PET-OMat-S (machine-learned potential) run on Li2HgSiSSe3 (No. 1), P1 order with 67% unlike pairs finished: energy measured from that of the Cm ordering with an unlike-pair fraction of 67% = 1.933 meV atom⁻¹